Computed values

| crystal | space group | method | remark | average DOS within approximately ±0.2 eV of the Fermi level [states/eV per atom] | spin polarisation near the Fermi level [%] |
|---|---|---|---|---|---|
| cerium iron silicide (CeFeSi) | P4/nmm, tetragonal | DFT-PBE | doubtful | 1.254 | -6.63 |